V3FeO6 [R3]
functional: hybrid DFT (HSE06)
volume: 10.2 Å³ per atom

CsRbK2S2 [#99]
functional: DFT (r2SCAN)
volumetric mass density: 2.853 g/cm³
average nearest-neighbor distance: 3.208 Å
a-axis length: 5.064 Å
cell length c: 8.185 Å
mean K-site bond distance (CN = 4): 3.144 Å